DFT results

DFT-r2SCAN gives PaPdGa₄Sb (#123) a bulk modulus of 99 GPa.
DFT-HSE06 gives Na3Al(HPO4)(PO4)(OH) (C2/m) a calculated least direct gap of 6.48 eV.
DFT-r2SCAN gives Gd12Al17Si3O45N3 (P1) a formation energy of -3.36 eV per atom.
r²SCAN+rVV10 predicts that LiSc2PSe2 (P-3m1) has a volume of 19.7 Å³ per atom.
r²SCAN+U ΔSCF, scaled to measurement predicts that Ba₂Sr₂Ca₂H₇Cl₄F (#49) has an estimated energy of Ce³⁺'s lowest 4f-5d absorption of 1.88 eV.
DFT-r2SCAN gives HfSeS (#156) a density of 6.39 g/cm³, an energy above competing phases of 2 meV/atom and a cohesive energy of 5.63 eV/atom.
r²SCAN+rVV10 gives the (0001) surface of KSc12S16 (R-3m) a surface energy of 0.20 J/m².
DFT-r2SCAN predicts that KSc(CO₃)₂ (#167) has a density of 2.64 g/cm³, an energy above competing phases of -98 meV/atom and a cohesive energy of 5.98 eV/atom.
DFT-HSE06 gives SrY₁₅In₁₅SiO₄₈ (#1) a formation energy of -2.62 eV per atom.
vdW-DF3-opt2 predicts that diboron trisulfide (#8) has a density of 1.67 g/cm³ and an energy above competing phases of 15 meV/atom. In the lab, B2S3 (amorphous, vitreous) shows a density of 1.55 g/cm³.
DFT-r2SCAN gives TaNb₂MoIr₂Pt₆ (010) (#25) a surface energy of 2.42 J/m².
r²SCAN+rVV10 predicts that Ag2SiS3 (C2/m) has a bulk modulus of 33 GPa.
DFT-PBEsol gives YRhZrRuTe₂ (#160) a calculated least direct gap of 0.79 eV.
DFT-r2SCAN gives the (001) surface of ScNiCu2 (Pmmn) (no spin) a work function of 4.65 eV.
r²SCAN+rVV10 gives Rb₃VSe₄ (011) (#62) a surface energy of 0.30 J/m².
r²SCAN+rVV10 predicts that Bi₁₅Te₂₂ (#8) has a bulk modulus of 15 GPa.
DFT-r2SCAN gives caustic potash (#14) a hole self-trapping energy of 1.12 eV and a depth of the self-trapped hole's level of 3.24 eV.
r²SCAN+rVV10 gives Hf₉PdZn₃Pb (#38) a volume of 20.1 Å³ per atom.
DFT-r2SCAN gives TiPd (#62) a formation energy of -0.52 eV per atom.
r²SCAN+rVV10 gives Pd₁₂GaTe₂₀Cl₃ (0001) (#164) a work function of 6.14 eV.
r²SCAN+rVV10 gives BiMgTeI₃ (#156) a formation energy of -0.81 eV per atom.
DFT-r2SCAN gives Ca₉Ge₂S₈ (#11) a density of 2.86 g/cm³, an energy above competing phases of 41 meV/atom, a cohesive energy of 4.76 eV/atom and a states at Fermi level of 0.01 per eV per atom.
DFT-r2SCAN predicts that KRh₂GeO₆ (#11) has a volume of 14.6 Å³ per atom.
r²SCAN, over all directions predicts that KLiMgTe2 (I-4m2) has an electron effective mass of 0.32 electron masses.
r²SCAN, against HSE06's band edges predicts that La on Sr's site in SrCaSiO4 (Pnma) has a defect's donor level, below the conduction-band bottom of 0.90 eV and a defect's deepest level, from the nearer band edge of 0.90 eV.
DFT-r2SCAN gives Zr2VRe3 (R-3m) a bulk modulus of 239 GPa.
DFT-r2SCAN gives Ir2ZnTe (P4/nmm) a volume of 19.7 Å³ per atom.
the study of a defect (r²SCAN, against HSE06's band edges) gives a Te dopant on an I site in Al₂PI₂Br (#82) a defect's formation energy in mid-gap, under the growth that favours it of 0.67 eV.
r²SCAN+rVV10 predicts that K2MgCl4 (Fd-3m) has a formation energy of -2.21 eV per atom.
DFT-r2SCAN predicts that ScTcC₂ (02-21) (#160) has a surface energy of 2.67 J/m².
DFT-r2SCAN gives Pb₃Ir₄O₁₄ (#166) a bulk modulus of 164 GPa.
DFT-r2SCAN predicts that the (210) surface of MgRe2N4 (Pnnm) has a surface energy of 2.14 J/m².